Within RPBE, volume diffusion of Au in fcc Cu (remark: the same calculation in r2SCAN missed its lab check) is found to have an activation energy for diffusion (including any defect formation energy) of 1.57 eV.